Computed values

Formula & Symmetry & Theory & Lattice parameter a [Å] & ρ [g cm⁻³] & ⟨d$_{NN}$⟩ [Å] & expt. \\
\hline
spinel CdCr$_2$Se$_4$ & Fd$\bar{3}$m, #227 & GGA-PBE & 10.87 & 5.511 & 2.571 & a = 10.755 Å (spinel), density = 5.68 g/cm³ (spinel) \\